DFT results

Calculations on an O atom (of a hydroxyl; neighbours Zn at 1.97 Å (which has 4 O), Zn at 2.17 Å (4 O), In at 2.20 Å (5 O); H at 0.970 Å; 0.97 Å from the defect) at interstitial H (charge +1; as a hydroxyl; nearest metals Zn at 2.4 Å, In at 2.6 Å, Zn at 2.6 Å, Zn at 2.8 Å and In at 2.9 Å) in amorphous InGaZnO4 of low density (5.24 g/cm³) (1 eV broadening, energy scale calibrated to ZnO's measured peak) with r²SCAN with a full core hole (remark: not checked against measurements; a learned potential made the glass) yield an O K-edge absorption cross section at the 1st of 3 peaks of 1.68 Mb, a σ_abs at O K-edge peak 2 of 3 of 0.53 Mb and a photoabsorption cross-section σ at the 3rd of 3 O K-edge peaks of 0.56 Mb.